{"compound": "CaY2S4", "space_group": "Fd-3m, #227", "method": "r²SCAN+U, scaled to measurement", "photoluminescence (PL) emission energy of divalent manganese from r2SCAN with a Hubbard U correction [eV]": 2.57}
{"compound": "CaZnGa4O8", "space_group": "F-43m, #216", "method": "r²SCAN+U, scaled to measurement", "photoluminescence (PL) emission energy of divalent manganese from r2SCAN with a Hubbard U correction [eV]": 2.55}
{"compound": "Ca4Be3(SeO4)F12", "space_group": "P-4m2, #115", "method": "r²SCAN+U, scaled to measurement", "photoluminescence (PL) emission energy of divalent manganese from r2SCAN with a Hubbard U correction [eV]": 2.73}